bare W(110), reaction HfCp(NMe2)3 → C11H22HfN3* + H* (by C-H scission; HfCp(NMe2)3 = (cyclopentadienyl)tris(dimethylamido)hafnium) at a full inhibitor layer of 1-octanethiol (bound by OctSH → C8H17S* + ½ H2; 6.1 per nm²), 1.48 nm² cell, gas at 10 Pa by transition-state theory on rev-vdW-DF2//r2SCAN+rVV10 (remark: not checked against measurements; from a constrained structure, not a true saddle; the final products' energy is unknown; the inhibitors move aside, over an unknown barrier; with estimated vibrations) → log₁₀ of the net reaction rate per surface site (s⁻¹) at 150 °C, side reactions ignored -167.8, log₁₀ of the net reaction rate per surface site (s⁻¹) at 250 °C, side reactions ignored -137.1, log₁₀ of the net reaction rate per surface site (s⁻¹) at 350 °C, side reactions ignored -116.2
amorphous MoO3 with 4.1 × 10¹⁴ OH/cm² (model of Mo native oxide), reaction O-[C4H12NSi]* + Ru(EtCp)2 → O-Ru(EtCp)* + [C4H12NSi]EtCp (Ru(EtCp)2 = bis(ethylcyclopentadienyl)ruthenium) at a full inhibitor layer of bis(dimethylamino)dimethylsilane (bound by SiMe2(NMe2)2 + H* → SiC4H12N* + C2H7N; 2.0 per nm²), 1.46 nm² cell, gas at 10 Pa by transition-state theory on r2SCAN+rVV10 (remark: not checked against measurements; a structure isn't fully relaxed; from a constrained structure, not a true saddle; one patch of a glass that a learned potential made; with estimated vibrations) → log₁₀ of the net reaction rate per surface site (s⁻¹) at 150 °C, side reactions ignored -27.6, log₁₀ of the net reaction rate per surface site (s⁻¹) at 250 °C, side reactions ignored -22.5, log₁₀ of the net reaction rate per surface site (s⁻¹) at 350 °C, side reactions ignored -19.0
bare TiN(100), reaction [C8H17O3P]H* + MoCl5 → [C8H17O3P]MoCl4* + HCl at a full inhibitor layer of octylphosphonic acid (bound by OctPO3H2 → PC8H18O3* + ½ H2; 5.0 per nm²), 1.78 nm² cell, gas at 10 Pa by transition-state theory on r2SCAN+rVV10 (remark: not checked against measurements; a higher saddle may lie on the way; the adsorbed precursor is ionized, so this holds only at about one per cell; with estimated vibrations) → log₁₀ of the net reaction rate per surface site (s⁻¹) at 250 °C, side reactions ignored 0.7, log₁₀ of the net reaction rate per surface site (s⁻¹) at 400 °C, side reactions ignored 0.1, log₁₀ of the net reaction rate per surface site (s⁻¹) at 550 °C, side reactions ignored -0.3
bare copper(111), reaction SiH2(NEt2)2 → C8H21N2Si* + H* (by C-H scission; SiH2(NEt2)2 = bis(diethylamino)silane) at a full inhibitor layer of aniline (bound by aniline → C6H6N* + ½ H2; 5.4 per nm²), 1.48 nm² cell, gas at 10 Pa by transition-state theory on r2SCAN+rVV10 (remark: not checked against measurements; a surface atom is drawn up, over an unknown barrier; from a constrained structure, not a true saddle; the final products' energy is unknown; with estimated vibrations) → log₁₀ of the net reaction rate per surface site (s⁻¹) at 150 °C, side reactions ignored -29.4, log₁₀ of the net reaction rate per surface site (s⁻¹) at 250 °C, side reactions ignored -24.3, log₁₀ of the net reaction rate per surface site (s⁻¹) at 350 °C, side reactions ignored -20.8